{"formula": "Ti3Re23Si3", "sg": "Cm", "xc": "r2SCAN", "theoretical density [g/cm^3]": 17.53, "cohesive energy of the solid [eV per atom]": 7.16, "total DOS at the Fermi energy [per eV per atom]": 0.64}
{"formula": "SrPtO3", "sg": "Pnma", "xc": "r2SCAN", "theoretical density [g/cm^3]": 8.64, "formation energy with respect to competing phases [meV/atom]": -18, "cohesive energy of the solid [eV per atom]": 4.93}
{"formula": "Hf4Ti2TlPbB10", "sg": "P3m1", "xc": "r2SCAN", "theoretical density [g/cm^3]": 10.33, "formation energy with respect to competing phases [meV/atom]": 62, "cohesive energy of the solid [eV per atom]": 6.52, "total DOS at the Fermi energy [per eV per atom]": 0.17}
{"formula": "Si5O(AsO4)6", "sg": "R-3", "xc": "r2SCAN", "theoretical density [g/cm^3]": 3.47, "formation energy with respect to competing phases [meV/atom]": 32, "cohesive energy of the solid [eV per atom]": 5.03}
{"formula": "CaTaAsO6", "sg": "Pna21", "xc": "r2SCAN", "theoretical density [g/cm^3]": 6.34, "formation energy with respect to competing phases [meV/atom]": 59, "cohesive energy of the solid [eV per atom]": 5.88}
{"formula": "Zr4Mn3Fe3Ni2", "sg": "Amm2", "xc": "r2SCAN", "theoretical density [g/cm^3]": 7.37, "formation energy with respect to competing phases [meV/atom]": 4, "cohesive energy of the solid [eV per atom]": 4.89, "total DOS at the Fermi energy [per eV per atom]": 0.41}
{"formula": "scandium mononitride", "sg": "P63/mmc", "case": "spin-paired calculation", "xc": "r²SCAN+rVV10", "theoretical density [g/cm^3]": 4.29, "cohesive energy of the solid [eV per atom]": 6.67, "expt.": "ScN (cubic, Fm-3m): density = 4.21 g/cm³ (theoretical density); ScN (rock-salt, Fm-3m): cohesive energy = 6.7 eV per atom"}
{"formula": "RbNaIn2Te4", "sg": "P4/mcc", "xc": "r²SCAN+rVV10", "theoretical density [g/cm^3]": 5.30, "formation energy with respect to competing phases [meV/atom]": 3, "cohesive energy of the solid [eV per atom]": 2.97}